First-principles data

Calculations on a free-standing 5.08 nm thick (100) film of NTi [Fm-3m] (24 atomic layers thick, [011] transport direction, T = 300 K) with RPBE on rescaled r2SCAN geometries (remark: not checked against measurements) yield a ballistic conductance per unit width for a Fermi level shift of -0.2 eV of 71.9 G₀/nm, a ballistic conductance per unit width for a Fermi level shift of -0.1 eV of 75.7 G₀/nm, a ballistic conductance per unit width for a Fermi level shift of +0.1 eV of 81.1 G₀/nm and a ballistic conductance per unit width for a Fermi level shift of +0.2 eV of 85.1 G₀/nm.
Calculations on single-layer PtSe$_2$ stacked on polar single-layer Al$_2$Se$_3$ with the α-In$_2$Se$_3$ structure ((1×1) on (1×1), polar sheet strained to be commensurate, its out-of-plane polarisation away from the PtSe$_2$ stacked on its six-fold coordinated side) with HSE06 on r2SCAN+rVV10 geometries (remark: not checked against measurements) yield a calculated band gap of 1.26 eV.
Calculations on the GeH$_2$(GeH$_3$)-H germanium model cluster with its Ge-H bond oxidized by H$_2$O$_2$ + HF in aqueous solution (one-step oxidation mechanism, with 3 additional explicit waters, etchant as a preformed complex at 1 M) with B3LYP-D4/C-PCM (remark: this method missed its lab check; B3LYP-D4 and ωB97M-V disagree, so the saddle may be misplaced; ωB97M-V's barriers for Ge and SiGe are far above those from measured etch rates) yield a Gibbs free energy rise ΔG (25 °C, between the two barrier-defining points of ωB97M-V) of 111.2 kJ mol⁻¹.
Calculations on H$_2$O$_2$-mediated Ti–O bond scission in the TiO$_2$ model cluster Ti(OH)$_2$F-OTi(OH)$_3$ in water without cleavage of the etchant's O–O bond (extra explicit waters: 3, etchant: 1 M, path: new group binds to the metal first) with ωB97M-V/C-PCM//B3LYP-D4 (remark: this method missed its lab check; includes the metal's uptake of water; the metal may hold too few waters; forms with a further bridge, which can be much lower, were left out) yield a free energy of the pre-reaction complex with respect to the isolated reactants at 25 °C of -24.1 kJ mol⁻¹, a G$_{rel}$ of the Ti–O bond-forming, H-transfer transition state TS1 (25 °C, zero at separated reactants) of -6.7 kJ mol⁻¹, a Gibbs free energy at 25 °C of intermediate Int1 (after the metal binds a new ligand other than water, before bond cleavage) referenced to the infinitely separated reactants of -49.9 kJ mol⁻¹, a free energy of the hydrogen-transfer transition state TS2 with respect to the isolated reactants at 25 °C of -45.3 kJ mol⁻¹, a Gibbs free energy of the second intermediate (bond intact, new non-water ligand on the metal) relative to the separated reactants at 25 °C of -62.6 kJ mol⁻¹ and a G$_{rel}$ of the 3rd TS (H transfer, T = 25 °C, zero at separated reactants) of -1.3 kJ mol⁻¹.
Calculations on the vacancy–beryllium complex (VAs–BeGa) in CuAu-I ordered In$_{0.5}$Ga$_{0.5}$As (In and Ga in alternate (001) planes (the real alloy is mostly random), charge +2, Cs symmetry, local vibrational mode: the highest of 3, mainly a stretch of As-Be) with HSE06 at r2SCAN's lattice yield a harmonic vibrational frequency (64-site supercell, single k-point) of 546 cm-1.
With harmonic transition-state theory on rev-vdW-DF2, we obtain for the elementary step IrF* → Ir* + F* on Ir(111) in the presence of 23.3 preadsorbed B* per nm² (surface cell area 1.03 nm²) (remark: this method missed its lab check on clean surfaces' barriers; the surface itself rearranges; the search may have missed a lower arrangement of the layer) a log10(k$_1$/s⁻¹), forward step, T = 200 °C of 2.4, a log10(k$_1$/s⁻¹), forward step, T = 300 °C of 4.1, a log10(k$_1$/s⁻¹), forward step, T = 400 °C of 5.3 and a log10 of the reverse reaction rate per site in s⁻¹ at unit coverages and 300 °C of -4.1.
Calculations on bulk BP (F-43m) in which Ge substitutes for 3.12% of the P (N_Ge = 1.3×10²¹ cm⁻³) (neutral dopants arranged periodically, fixed undoped r2SCAN cell, without spin-orbit interaction) with LAK on r2SCAN geometries (remark: not checked against measurements) yield a free-hole density normalized to the dopant density (p/N$_{dop}$) of 1.
With HSE06 hybrid DFT, we obtain for interstitial O near the interface of Al2O3 on GaN(0001) (5.4 Å into the GaN from interface 2, the N face, (000-1), of GaN against Al2O3, bonded to 4 Ga at charge +2, bonded to 2 Ga + 1 N at charge 0) (remark: one site in one model; the defect moves or rebonds away from this site) an integrated spin density in charge state +2 of 2 Bohr magnetons, a nearest-neighbour distance of the O atom (O–Ga), q = +2 of 1.953 angstrom, an IAO charge of the O atom, charge state +2 of -0.70 e and a largest atomic Hirshfeld spin population, on N, charge state +2 of 0.73 Bohr magnetons.